Simulation summary

crystal  system  theory  integrated spin density summed over all B sites [electrons]  integrated spin density summed over all C sites [electrons]  integrated spin density summed over all N sites [electrons]
c-boron nitride  C_B–C_B complex, charge state +1, total spin 1/2, point group approx. Cs  DD-PBE0 on HSE06 geometries  0.15  0.61  0.24